Simulation summary

BLYP gives the (110) facet of RhIrFeSc in F-43m (d_slab = 4.4 Å) a work function of 3.09 eV.
LDA gives the (110) facet of Cu4Au in I4/m (d_slab = 4.1 Å) a work function of 4.52 eV.
HSE06 predicts that the (110) facet of Ga3FeSc4 in P4/mmm (d_slab = 9.1 Å) (remark: doubtful) has a work function of 3.80 eV.
HSE06 predicts that the (110) facet of Sn2Pd2La in C2/m (d_slab = 13.0 Å) has a work function of 4.48 eV.
r2SCAN predicts that the (110) surface of V3Ru in Fm-3m (6.3 Å film) has a work function of 4.76 eV.
PBEsol gives the (010) facet of Mo3Ti in Cmmm (d_slab = 11.2 Å) a work function of 4.62 eV.
PBEsol predicts that a (110)-cut slab of Al3PtCo2 (approximately 8 Å thick, indexed in the ordered unit cell, with Si on the outermost Al sites) has a work function of 5.14 eV.
HISS gives the (110) facet of NiRh2Ge in Fm-3m (d_slab = 4.2 Å) a work function of 4.67 eV.
r2SCAN+SOC predicts that the (110) surface of CaScZnGa in F-43m (4.9 Å film) has a work function of 2.78 eV.
r2SCAN+SOC predicts that the (010) surface of Y4CuIn in P21/m (7.0 Å film) has a work function of 2.64 eV.
r2SCAN+rVV10 predicts that the (110) facet of NiTa8 in I4/mmm (d_slab = 20.2 Å) has a work function of 4.99 eV.
r2SCAN predicts that a (010) film of MgPdF4 (about 13 Å thick ({110} on the underlying tetragonal axes), with Cl for the outermost F) has a work function of 7.36 eV.
HSE06 gives a (0001) film of MoRu2 (about 13 Å thick) a work function of 4.51 eV.
EV93 gives the (11-20) surface of VMoN2 in P-6m2 (5.6 Å film) a work function of 3.80 eV.
PBEsol predicts that the (010) surface of Zr2ZnAl in Amm2 (10.1 Å film) has a work function of 3.39 eV.
r2SCAN predicts that the (010) surface of Fe6PdNi5 in Cmmm (15.9 Å film) has a work function of 4.55 eV.
PBEsol gives a (010) film of FeCoSi (about 7 Å thick, with Hf for the outermost Co) a work function of 3.47 eV.
r2SCAN predicts that a (100)-cut slab of AgPd2Ti2 (approximately 15 Å thick, indexed in the ordered unit cell, with Cu on the outermost Pd sites) (remark: doubtful) has a work function of 3.72 eV.
PBEsol predicts that the (100) facet of Cu2La4O in I4/mmm (d_slab = 9.8 Å) has a work function of 2.48 eV.
optB88-vdW gives the (001) facet of Pt2Ru in I4/mmm (d_slab = 17.5 Å) a work function of 5.36 eV.
HSE12 predicts that the (110) facet of Sc3Te4 in C2/m (d_slab = 3.9 Å) has a work function of 3.83 eV.
HSE06 gives the (110) surface of Fe5Co2Pt2Ni in P4mm (5.7 Å film) a work function of 4.74 eV.
r2SCAN predicts that the (11-20) facet of FeYGe2 in R-3m (d_slab = 4.0 Å) (remark: not the ground state) has a work function of 4.28 eV.
r2SCAN gives the (101) facet of Al5Ni2Co2Rh in P4/mmm (d_slab = 5.6 Å) (remark: doubtful) a work function of 4.07 eV.
PBEsol gives the (100) facet of Cu5Ni in C2/m (d_slab = 7.5 Å) a work function of 4.51 eV.
r2SCAN predicts that the (100) surface of Sr3Ga4 in Immm (8.6 Å film) has a work function of 2.99 eV.
HSE06 gives the (11-20) surface of YPt2Al in R-3m (8.7 Å film) a work function of 4.26 eV.
HSE06 predicts that the (110) facet of Mo8Nb in I4/mmm (d_slab = 6.7 Å) has a work function of 4.77 eV.
r2SCAN gives the (10-10) facet of Hf6GeAs2 in P-62m (d_slab = 12.4 Å) a work function of 3.87 eV.
HSE06 predicts that the (0001) facet of Mo6V in R-3m (d_slab = 18.8 Å) has a work function of 3.96 eV.
r2SCAN+D3(BJ)-ATM predicts that the (100) facet of Ag4Pd3 in Immm (d_slab = 4.2 Å) has a work function of 4.38 eV.
r2SCAN predicts that the (100) facet of InY2La in I-4m2 (d_slab = 7.1 Å) has a work function of 3.07 eV.